- ordered Hf0.5Zr0.5TaNbVC4 (space group R3m, No. 160): GGA-PBE (remark: doubtful: it includes the strain energy of another functional's geometry) energy of mixing from ZrTaNbVC4 and HfTaNbVC4 in the R3m structure 0.104 meV/atom